Computed values

Crystal	Case	Theory	Remark	Site-projected s spin magnetisation (PAW sphere) [electrons]	n_p↑ − n_p↓ within the atomic PAW sphere [electrons]	d-projected spin population within the atomic PAW sphere [electrons]
low-density amorphous InGaZnO4 (5.24 g/cm³)	In atom (neighbours O at 2.04, 2.11, 2.16 and 2.51 Å; nearest metal Zn at 3.05 Å; 1.94 Å from the defect) with the most spin in its sphere at an O vacancy holding one H (charge 0; as H on metal; the missing O was bonded to 2 In and 1 Zn; nearest metals In at 1.8 Å, In at 1.9 Å, Zn at 2.2 Å, Zn at 2.5 Å and In at 3.5 Å)	HSE06 on r²SCAN geometries	a learned potential made the glass; this form is never the stable one in HSE06	0.100	0.064	0.011